Simulation summary

Ca8PN4 (F-43m) by DFT (PBEsol) (remark: without LO-TO splitting) => highest zone-center phonon frequency 473 cm⁻¹
SrBiF5 (C2/c) by DFT (PBEsol) (remark: without LO-TO splitting) => highest zone-center phonon frequency 419 cm⁻¹
Rb2CdZn2S4 (C2/m) by DFT (PBEsol) (remark: without LO-TO splitting) => highest zone-center phonon frequency 306 cm⁻¹
TiNbCN (I41md) by SevenNet-0 (machine-learned potential) (remark: without LO-TO splitting) => highest zone-center phonon frequency 611 cm⁻¹